Simulation summary

Calculations on CoNa2GeO4 (space group Pmn21, orthorhombic) with r²SCAN+U yield an effective mass of electrons along the crystallographic a axis of 0.41 m_0, a me* along b of 0.43 m_0 and an electron effective mass along c of 0.44 m_0.
Calculations on Al7Cu5Eu (space group Imm2, orthorhombic) with r2SCAN yield a formation energy of -0.3 eV atom⁻¹.
Calculations on V2CoMg2O8 (space group Cmce, orthorhombic) with r²SCAN+U yield a bulk modulus K of 124 GPa.
With r2SCAN, we obtain for the Mössbauer signal from 119Sn nuclei in SnAu5Sr6 (space group Immm, orthorhombic) a δIS (Sn, rel. to CaSnO3 or SnO2) of 2.09 mm/s, a quadrupole splitting ΔEQ of Sn of 0.72 mm/s, an electric field gradient Vzz at Sn of -7.77 ×10²¹ V/m² and a Sn-site field-gradient asymmetry parameter of 0.84.